First-principles data

1. Pt₁₂Mg₃Si [P4/mmm]: r2SCAN plasma frequency 4.40 eV, rms Fermi velocity ⟨v_F²⟩^(1/2) 3.77 ×10⁵ m/s, ρλ 10.3 ×10⁻¹⁶ Ω m², minimum plasma energy ħω_p 3.53 eV, Drude plasma energy (maximum over directions) 4.78 eV, ρλ along the most favorable axis 8.89 ×10⁻¹⁶ Ω m²
2. PdNiTe [Pnma]: r2SCAN plasma frequency 3.54 eV, rms Fermi velocity ⟨v_F²⟩^(1/2) 3.98 ×10⁵ m/s, ρλ 17.5 ×10⁻¹⁶ Ω m², minimum plasma energy ħω_p 3.08 eV, Drude plasma energy (maximum over directions) 4.29 eV, ρλ along the most favorable axis 12.9 ×10⁻¹⁶ Ω m²
3. Ni₂Hf₃Sc [Pmc2₁]: r2SCAN plasma frequency 2.39 eV, rms Fermi velocity ⟨v_F²⟩^(1/2) 2.85 ×10⁵ m/s, ρλ 26.7 ×10⁻¹⁶ Ω m², minimum plasma energy ħω_p 1.47 eV, Drude plasma energy (maximum over directions) 3.43 eV, ρλ along the most favorable axis 14.1 ×10⁻¹⁶ Ω m²
4. BiLaCa₂N [P4/mmm]: r2SCAN+rVV10 plasma frequency 3.35 eV, rms Fermi velocity ⟨v_F²⟩^(1/2) 4.77 ×10⁵ m/s, ρλ 22.1 ×10⁻¹⁶ Ω m², minimum plasma energy ħω_p 3.16 eV, Drude plasma energy (maximum over directions) 3.45 eV, ρλ along the most favorable axis 21.2 ×10⁻¹⁶ Ω m²
5. Sr2Cu3ZnGe4 [P-4m2]: r2SCAN plasma frequency 5.15 eV, rms Fermi velocity ⟨v_F²⟩^(1/2) 7.50 ×10⁵ m/s, ρλ 14.4 ×10⁻¹⁶ Ω m², minimum plasma energy ħω_p 3.74 eV, Drude plasma energy (maximum over directions) 5.73 eV, ρλ along the most favorable axis 11.6 ×10⁻¹⁶ Ω m²
6. SrCaAu4Sn2 [R-3m]: r2SCAN plasma frequency 4.85 eV, rms Fermi velocity ⟨v_F²⟩^(1/2) 7.63 ×10⁵ m/s, ρλ 16.7 ×10⁻¹⁶ Ω m², minimum plasma energy ħω_p 4.13 eV, Drude plasma energy (maximum over directions) 5.17 eV, ρλ along the most favorable axis 14.8 ×10⁻¹⁶ Ω m²
7. Co2FeSi [P4/mmm]: r2SCAN plasma frequency 5.16 eV, rms Fermi velocity ⟨v_F²⟩^(1/2) 6.76 ×10⁵ m/s, ρλ 13.9 ×10⁻¹⁶ Ω m², minimum plasma energy ħω_p 5.10 eV, Drude plasma energy (maximum over directions) 5.19 eV, ρλ along the most favorable axis 12.7 ×10⁻¹⁶ Ω m²
8. Pd₁₄RhMn [Amm2]: r2SCAN plasma frequency 4.78 eV, rms Fermi velocity ⟨v_F²⟩^(1/2) 3.55 ×10⁵ m/s, ρλ 10.1 ×10⁻¹⁶ Ω m², minimum plasma energy ħω_p 4.16 eV, Drude plasma energy (maximum over directions) 5.06 eV, ρλ along the most favorable axis 8.80 ×10⁻¹⁶ Ω m²
9. Pd₂₁Y₂Si₆ [Fm-3m]: r2SCAN plasma frequency 2.78 eV, rms Fermi velocity ⟨v_F²⟩^(1/2) 2.94 ×10⁵ m/s, ρλ 21.8 ×10⁻¹⁶ Ω m²
10. Au₃Y₂Si₂ [C2/m]: r2SCAN plasma frequency 3.41 eV, rms Fermi velocity ⟨v_F²⟩^(1/2) 5.52 ×10⁵ m/s, ρλ 23.9 ×10⁻¹⁶ Ω m², minimum plasma energy ħω_p 2.33 eV, Drude plasma energy (maximum over directions) 4.01 eV, ρλ along the most favorable axis 17.1 ×10⁻¹⁶ Ω m²
11. Fe₁₁VY [Imm2]: r2SCAN plasma frequency 3.23 eV, rms Fermi velocity ⟨v_F²⟩^(1/2) 3.56 ×10⁵ m/s, ρλ 19.9 ×10⁻¹⁶ Ω m², minimum plasma energy ħω_p 2.89 eV, Drude plasma energy (maximum over directions) 3.53 eV, ρλ along the most favorable axis 17.3 ×10⁻¹⁶ Ω m²
12. AlCo₂Y₂ [Cmmm]: r2SCAN plasma frequency 2.97 eV, rms Fermi velocity ⟨v_F²⟩^(1/2) 3.85 ×10⁵ m/s, ρλ 22.7 ×10⁻¹⁶ Ω m², minimum plasma energy ħω_p 2.30 eV, Drude plasma energy (maximum over directions) 3.78 eV, ρλ along the most favorable axis 15.3 ×10⁻¹⁶ Ω m²
13. Ga₂Yb [P6/mmm]: r2SCAN plasma frequency 4.94 eV, rms Fermi velocity ⟨v_F²⟩^(1/2) 5.44 ×10⁵ m/s, ρλ 11.3 ×10⁻¹⁶ Ω m², minimum plasma energy ħω_p 4.38 eV, Drude plasma energy (maximum over directions) 5.90 eV, ρλ along the most favorable axis 8.17 ×10⁻¹⁶ Ω m²
14. Y₆Sb₂As₃Te [C2/m]: r2SCAN+rVV10 plasma frequency 3.13 eV, rms Fermi velocity ⟨v_F²⟩^(1/2) 7.36 ×10⁵ m/s, ρλ 37.4 ×10⁻¹⁶ Ω m², minimum plasma energy ħω_p 2.95 eV, Drude plasma energy (maximum over directions) 3.27 eV, ρλ along the most favorable axis 34.0 ×10⁻¹⁶ Ω m²
15. Ir₄InTe₈ [F-43m]: r2SCAN+rVV10 plasma frequency 1.31 eV, rms Fermi velocity ⟨v_F²⟩^(1/2) 1.38 ×10⁵ m/s, ρλ 44.3 ×10⁻¹⁶ Ω m²
16. CuIr₂Ni [P4mm]: r2SCAN plasma frequency 4.85 eV, rms Fermi velocity ⟨v_F²⟩^(1/2) 3.55 ×10⁵ m/s, ρλ 8.66 ×10⁻¹⁶ Ω m², minimum plasma energy ħω_p 4.55 eV, Drude plasma energy (maximum over directions) 4.99 eV, ρλ along the most favorable axis 7.85 ×10⁻¹⁶ Ω m²
17. AuPtRhTi [I-4m2]: r2SCAN plasma frequency 4.53 eV, rms Fermi velocity ⟨v_F²⟩^(1/2) 4.88 ×10⁵ m/s, ρλ 13.3 ×10⁻¹⁶ Ω m², minimum plasma energy ħω_p 4.08 eV, Drude plasma energy (maximum over directions) 5.32 eV, ρλ along the most favorable axis 9.46 ×10⁻¹⁶ Ω m²
18. MnCr₃Ta₂ [R-3m]: r2SCAN plasma frequency 2.61 eV, rms Fermi velocity ⟨v_F²⟩^(1/2) 2.18 ×10⁵ m/s, ρλ 17.7 ×10⁻¹⁶ Ω m², minimum plasma energy ħω_p 1.91 eV, Drude plasma energy (maximum over directions) 2.90 eV, ρλ along the most favorable axis 15.2 ×10⁻¹⁶ Ω m²
19. Al₂Sc₂Y [P4/mbm]: r2SCAN plasma frequency 2.75 eV, rms Fermi velocity ⟨v_F²⟩^(1/2) 2.62 ×10⁵ m/s, ρλ 19.0 ×10⁻¹⁶ Ω m², minimum plasma energy ħω_p 2.33 eV, Drude plasma energy (maximum over directions) 3.44 eV, ρλ along the most favorable axis 12.7 ×10⁻¹⁶ Ω m²
20. Zn₄CuY [Pmma]: r2SCAN plasma frequency 4.53 eV, rms Fermi velocity ⟨v_F²⟩^(1/2) 5.54 ×10⁵ m/s, ρλ 14.6 ×10⁻¹⁶ Ω m², minimum plasma energy ħω_p 3.39 eV, Drude plasma energy (maximum over directions) 5.43 eV, ρλ along the most favorable axis 11.2 ×10⁻¹⁶ Ω m²
21. V₂Nb₂GeSi [P4mm]: r2SCAN plasma frequency 3.35 eV, rms Fermi velocity ⟨v_F²⟩^(1/2) 4.04 ×10⁵ m/s, ρλ 18.5 ×10⁻¹⁶ Ω m², minimum plasma energy ħω_p 3.16 eV, Drude plasma energy (maximum over directions) 3.71 eV, ρλ along the most favorable axis 15.2 ×10⁻¹⁶ Ω m²
22. Cu₆Ni₆La [Immm]: r2SCAN plasma frequency 3.49 eV, rms Fermi velocity ⟨v_F²⟩^(1/2) 3.27 ×10⁵ m/s, ρλ 14.0 ×10⁻¹⁶ Ω m², minimum plasma energy ħω_p 2.75 eV, Drude plasma energy (maximum over directions) 3.93 eV, ρλ along the most favorable axis 11.1 ×10⁻¹⁶ Ω m²
23. CoScAs [P-62m]: r2SCAN plasma frequency 1.56 eV, rms Fermi velocity ⟨v_F²⟩^(1/2) 2.97 ×10⁵ m/s, ρλ 61.6 ×10⁻¹⁶ Ω m², minimum plasma energy ħω_p 1.40 eV, Drude plasma energy (maximum over directions) 1.83 eV, ρλ along the most favorable axis 46.2 ×10⁻¹⁶ Ω m²
24. Pt₂PdNi₂ [C2/m]: r2SCAN plasma frequency 5.10 eV, rms Fermi velocity ⟨v_F²⟩^(1/2) 3.94 ×10⁵ m/s, ρλ 9.12 ×10⁻¹⁶ Ω m², minimum plasma energy ħω_p 4.89 eV, Drude plasma energy (maximum over directions) 5.33 eV, ρλ along the most favorable axis 8.41 ×10⁻¹⁶ Ω m²